NbN (P-6m2), Sb migration by the interstitial mechanism / RPBE on r2SCAN geometries (remark: not checked against measurements) / energy cost of the true interstitial over the most stable form, where it replaces a host atom on its site 1.92 eV